DFT results

Formula	Case	Functional	Remark	Result
hexagonal lanthanum(III) oxide	Ta_{La}	r2SCAN	-	Bader charge on Ta for defect charge state q = +2 3.00 e; Bader charge on Ta for defect charge state q = +1 2.49 e; Bader charge on Ta for defect charge state q = 0 1.95 e; Bader charge on Ta for defect charge state q = -3 1.00 e; Bader charge on Ta for defect charge state q = -4 0.80 e
(101) surface of α-cristobalite SiO2 with Si-CH3 groups at a coverage of 4.9 nm⁻²	C atom (in C4H12N2Sn, which has no bond to the surface; bonded to 3 H and N; one of 4 alike) of reacted Sn(NMe2)4 (split into C7H21N3Sn (with CH3 from the slab, with no bond to the surface) and C2H6N (on Si)), adsorbate coverage of 0.61 per nm²	r²SCAN ΔSCF on r²SCAN+rVV10 geometries	its lab check passed, but had no case like this; other products may be lower	binding energy Eb of the carbon 1s level with respect to the vacuum level of the surface without adsorbates (calibrated to one measured line) 290.02 eV
amorphous Ga-Zn oxide (Ga:Zn = 1:2)	Zn atom (bonded to 4 O at 1.88 to 2.24 Å), defect-free, quenched sample 1	r2SCAN	such values missed their lab check; a learned potential made the glass	⁶⁷Zn quadrupole coupling constant (C_Q) 31.4 MHz; ηQ 0.41
gas-phase reaction BH2N(CH3)2 → BN(CH3)2 + H2	-	CCSD(T)//PBE0-D3(BJ)	the same calculation in ωB97M-V missed its lab check on main-group barriers	activation enthalpy ΔH‡ at 298 K, one step 377.9 kJ mol⁻¹